First-principles data

r2SCAN meta-GGA gives polar orthorhombic (Pca21) HfO2 with Er on 6.25% of the cation sites and compensating vacancies on 1.56% of the O sites ((111) film at +2% biaxial strain, one quasi-random Hf30Er2O63 cell, single domain, axis 1 the long one and 3 along the polarization as counted from fluorite) (remark: not checked against measurements) an out-of-plane d$_{33}$,f of a substrate-clamped film of -0.24 pm/V. r²SCAN with HSE06 band edges gives a Se-on-O substitution in C-type Y$_2$O$_3$ (remark: a further charge may be stable; the carriers may be the host's own; a charge may not be stable) a highest thermodynamically stable charge state of 6 e. B2GP-PLYP-D3(BJ)//ωB97X-D3(BJ) gives the gas-phase dissociative electron attachment e⁻ + SiF3(NEt2) → SiF2(NEt2) + F⁻ (remark: not checked against measurements) a thermodynamic threshold (T = 0 K) of 3.58 eV. r2SCAN meta-GGA predicts that a pair made of a F-on-O substitution and a Mg-on-Al substitution in sapphire (Al$_2$O$_3$) (in its lowest form at each charge) (remark: the pair may not be bound; one charge would lose its carrier to a band; not checked against measurements) has a charge-state transition level (2−/0) referenced to the VBM of 7.22 eV, a pressure coefficient of the (0/-2) charge transition level with respect to the valence band edge of 21 meV/GPa and a pressure derivative of the (0/-2) level depth below the conduction-band minimum of 29 meV/GPa.